| compound | system | theory | remark | result |
|---|---|---|---|---|
| wurtzite GaN | antisite Ga on the N sublattice, net charge +4 e | r2SCAN meta-GGA | such values missed their lab check, which had only other elements | initial-state Ga 2p core-level binding energy shift relative to the pristine crystal for an atom 0.7 Å from the defect center 3.54 eV; initial-state contribution to the Ga 2p XPS binding-energy shift from the pristine crystal, averaged over 2 atoms 2.3 Å from the defect centre 2.58 eV; initial-state Ga 2p core-level binding energy shift relative to the pristine crystal for an atom 2.5 Å from the defect center 2.35 eV; initial-state Ga 2p core-level binding energy shift relative to the pristine crystal for an atom 2.9 Å from the defect center 2.18 eV; initial-state contribution to the Ga 2p XPS binding-energy shift from the pristine crystal, averaged over 3 atoms 3.3 Å from the defect centre 1.71 eV |
| amorphous Ga-Zn oxide (Ga:Zn = 5:1) | O atom (bonded to 2 Ga and 1 Zn; 2.78 Å from the defect) at an O vacancy holding one H (charge -1; as H on metal; the missing O was bonded to 2 Ga and 2 Zn; nearest metals Ga at 1.4 Å, Ga at 1.7 Å, Ga at 2.1 Å, Ga at 3.0 Å and Ga at 3.6 Å) | r2SCAN meta-GGA | not checked against measurements; a learned potential made the glass; metals trap two of the electrons, and in HSE06 such forms are almost never as stable as charge +1; without the cell's charged background, about 0.2 eV higher per unit of positive charge; with the core hole its sign may differ | initial-state O 1s core-level binding energy shift relative to the O average in the defect-free film -0.69 eV; initial-state oxygen 1s core-electron binding energy minus that of the same atom without the defect 0.20 eV |
| splitting of surface-bound Al(C<sub>2</sub>H<sub>5</sub>)(acac) into Al(C<sub>2</sub>H<sub>5</sub>) and acac adsorbates on the RhAl(110) surface terminated by aluminum and rhodium | acac: acetylacetonate | harmonic transition-state theory on r2SCAN+rVV10//rev-vdW-DF2 | the same calculation in rev-vdW-DF2 missed its lab check on barriers; the surface itself rearranges; DFT didn't follow the whole path | log10(k<sub>1</sub>/s⁻¹), forward step, T = 200 °C -1.6; log10(k<sub>1</sub>/s⁻¹), forward step, T = 300 °C 1.0; log10(k<sub>1</sub>/s⁻¹), forward step, T = 400 °C 2.9; log10 of the reverse rate constant in s⁻¹ at 300 °C, per site at unit coverages 7.9 |
| step in which adsorbed CHCHCHCHC and adsorbed O react to give adsorbed CCHCHCHC and adsorbed OH on Ir(111) | - | rev-vdW-DF2 | not checked against measurements | surface reaction energy ΔE, each adsorbate in its own cell 0.09 eV |
| the gas-phase dissociative electron attachment e⁻ + MoCl → Mo + Cl⁻ | - | r2SCAN-D4//ωB97X-D3(BJ) | not checked against measurements | thermochemical onset at 0 K 0.20 eV |
| H interstitial defect in amorphous InGaZnO<sub>4</sub> | N = 168 atoms, sample 1 | HSE06 (relaxed in HSE06) + transition-state theory with r2SCAN prefactors | a learned potential made the glass; the activation energy is too high, to judge by measurements; the highest saddle's energy is only estimated | log10 of the defect diffusivity in cm²/s, charge +1, 100 °C -18.3; log10 of the defect diffusivity in cm²/s, charge +1, 200 °C -14.5; log10 of the defect diffusivity in cm²/s, charge +1, 300 °C -12.0; log10 of the defect diffusivity in cm²/s, charge +1, 400 °C -10.2 |
| H<sub>2</sub> on bare low-quartz SiO<sub>2</sub>(0001) with siloxane bridges | molecularly adsorbed at 0.70 per nm² | r2SCAN+rVV10 | - | net charge of the adsorbed species by Bader partitioning 0.00 e; vacuum energy level shift on adsorption 0.01 eV |
| aqueous cleavage of the In-O bond of In(OH)2(H2O)-OZn(OH)(H2O)2 (a cluster model of an oxide of In, Ga, Zn or Sn, such as IGZO or ITO) by H2O2 (keeping its O-O bond) | pathway with the entering group first bound to the metal, at 1 M etchant with 3 more explicit waters | r2SCAN-D4/SMD//B3LYP-D4 | this method missed its lab check; the metal has fewer neighbors than in many solids, so may react far more easily than its film; the metal may hold too few waters; ωB97M-V's barriers on metals are below measured ones; forms with a further bridge, which can be much lower, were left out | ΔG‡(25 °C, largest rise from reactants or any earlier minimum) 44.6 kJ/mol; base-10 logarithm of the per-bond Eyring rate in s⁻¹ at 25 °C and an etchant concentration of 1 mol L⁻¹ 5.0 |
| clean Ge(001)-2×1 | reaction Sb (second layer) + Ge (top layer) → Sb (top layer) + Ge (second layer) (direct exchange between the top two layers; the two bonded atoms swap places directly, with no adatom or vacancy to help), 2.56 nm² cell | transition-state theory on RPBE//r2SCAN+rVV10 | not checked against measurements; a bare dimer is flat rather than buckled in some state; the reference surface relaxed to a lower form | log10 of the rate constant in s⁻¹ at 300 °C 6.5; log10 of the rate constant in s⁻¹ at 400 °C 7.5; log10 of the rate constant in s⁻¹ at 500 °C 8.3 |
| gaseous [ZnH(NMe2)]2 | - | PBE0-D3(BJ) | - | total dipole moment 0.63 D; energy of the highest occupied molecular orbital -6.48 eV; calculated HOMO/LUMO gap, ΔE<sub>H</sub>-L 5.78 eV; ZPE 464.1 kJ/mol; standard-state entropy at 298 K 467 J/(mol K); harmonic wavenumber of the strongest infrared band 441 1/cm |
| F-covered amorphous HfO<sub>2</sub> (6.7 F atoms/nm²) | reaction HfBr3* + F* + SiBr4(g) → HfBr4* + SiFBr3(g) at a top Hf atom (originally bonded to 5 F and 1 O), 1.19 nm² slab cell | r2SCAN+rVV10 | not checked against measurements; a state may be metastable; one patch of a glass that a learned potential made; the surface is metastable, as it has a lower form | ΔE<sub>uptake</sub> of the ligand -0.32 eV |
| reaction Rh(EtCp)* + O* → Rh(cyclo[C(CHCH3)CHCHCHCH])* + OH* on Rh(211) | - | rev-vdW-DF2 | this method puts whole depositions too far uphill | surface reaction energy ΔE, each adsorbate in its own cell -0.46 eV |
| zinc-blende AsGa | Ni substituting for Ga | HSE06 hybrid DFT | this method missed its lab check | maximum stable charge state 0.00 e |
| gaseous trimethoxy(propyl)silane (Si(nPr)(OMe)3) | C atom (bonded to 2 H and 2 C), single molecule in vacuum | r2SCAN ΔSCF on r2SCAN+rVV10 geometries | - | C 1s ionization potential (IP, relative to vacuum, aligned to one experimental line) 290.57 eV; C 1s chemical shift referenced to the carbon atom bonded to 4 H in the free CH<sub>4</sub> molecule -0.27 eV; C 1s BE shift, initial-state part (reference: C bonded to 4 H in gas-phase CH<sub>4</sub>) 0.62 eV; core-hole screening part of the C 1s CLS relative to C coordinated to 4 H in an isolated CH<sub>4</sub> molecule -0.89 eV |
| gas-phase reaction SiH3Me + HF → SiH3F + CH4 | - | ωB97M(2)//PBE0-D3(BJ) | - | heat of reaction at 298 K (ΔH, negative if exothermic) -127.7 kJ/mol |
| bare C54-TiSi2(001) | N atom (in C12H29N3Ta; bonded to 2 C and Ta, and to Ti of the surface) of reacted Ta(NtBu)(NEt2)3 (split into C12H29N3Ta (on Si and Ti) and C4H10N (on Si and Ti)), coverage 0.64 per nm² | r2SCAN+rVV10 | the thin slab distorts; the surface is metastable, as it has a lower form; other products may be lower | N–C bond length 1.49 Å; N–Ta bond length 2.19 Å; N(adsorbate)-Ti(surface) bond distance 2.16 Å; perpendicular height above the outermost heavy atom of the adsorbate-free substrate 2.3 Å |